Simulation summary

| compound | space group | functional | remark | energy of mixing from SrPd2SnP and SrPd2SnAs in the I4mm structure [meV/atom] |
|---|---|---|---|---|
| Sr₃Pd₆Sn₃AsP₂ | Fmm2 | SOGGA | doubtful: it includes the strain energy of another functional's geometry | -4.958 |